PBEsol predicts that a $\mathrm{Bi_{Ca}}$ center in BaCaGe (Pnma) (1 out of 8) has a computed energy gap between occupied and unoccupied states of 0.000 eV.
HSE06 gives a TbTlSe$_2$(11-20) slab (R-3m) (6.2 Å thick layer) a maximum local spin moment of 5.914 μ_B.
HSE06 predicts that the (010) surface of PbSnSTe (P21/m) (8.6 Å film) has a computed minimum direct energy gap of 1.689 eV.
HSE06 predicts that a Cr$_3$CN(110) slab (Cmcm) (5.3 Å thick layer) has an electronic DOS in a window of about ±0.2 eV centered on the Fermi energy of 0.421 states/eV per atom.
HSEsol gives the (110) surface of VIr8 (I4/mmm) (11.4 Å film) (remark: doubtful: it includes the strain energy of another functional's geometry) an E$_{surf}$ of 3.47 J m⁻².
r2SCAN+rVV10 gives a $\mathrm{Cd_{Te}}$ center (site 3 of 3) in alpha-As$_2$Te$_3$ (C2/m) (1 out of 18) a substitutional energy of 0.62 eV.
PBEsol gives LaCuS2 (P21/c) a computed maximum gap around the Fermi energy of 1.190 eV and a computed energy gap between occupied and unoccupied states of 1.190 eV.
LDA (VWN) predicts that cubic CeO$_2$ has a computed bandgap energy of 1.98 eV. When it is measured, the band gap is 3.2 eV (bulk).
BEEF-vdW gives a Mg$_4$PdZn$_2$(0001) slab (R-3m) (14.4 Å thick layer) (remark: doubtful: it includes the strain energy of another functional's geometry) an E$_{surf}$ of 0.75 J m⁻².
PBEsol predicts that a BaSr$_2$CaSb$_2$O(100) slab (I4mm) (4.9 Å thick layer) has an E$_{surf}$ of 0.54 J m⁻².
r2SCAN+rVV10 gives a $\mathrm{Cr_{Mn}}$ center in Sr$_2$MnS$_2$F$_2$ (P-4m2) (1 out of 4) a net μ$_{spin}$ per cell of 1 μ_B and a maximum local spin moment of 4.232 μ_B.
LAK predicts that a KBr$_3$(11-20) slab (R-3m) (10.6 Å thick layer) has a valence band maximum below the vacuum level of 6.54 eV.
GAM predicts that the (10-10) surface of CsInBr3 (R-3) (4.7 Å film) has an E$_{vac}$ − E$_{CBM}$ of 3.38 eV.
r2SCAN gives La$_3$FeC$_3$ (Cmcm) an electronic DOS in a window of about ±0.4 eV centered on the Fermi energy of 0.470 states/eV per atom, a spin polarization near E$_F$ of 5.35 % and a maximum local spin moment of 1.422 μ_B.
MS-PBEl gives ordered Cs$_{0.5}$Rb$_{1.5}$Li$_2$SiO$_4$ (P1) (remark: doubtful: it includes the strain energy of another functional's geometry) a heat of formation of -2.16 eV per atom.
r2SCAN+D3(BJ) gives Hf$_2$PtS$_2$Se$_4$ (Cm) a volume of 23.2 Å³/atom.